When the removal of one surface atom as GeCl2(g) on Cl-adsorbed Ge(100) (θ = 1.6 Cl/nm², clean starting surface: p(2×2), buckled dimers) (periodic surface cell, 1.28 nm² in area) is calculated with r²SCAN+rVV10 (remark: not checked against measurements; an upper bound), the removal energy at the easiest site found, with any ligands taken from the surface is 3.84 eV.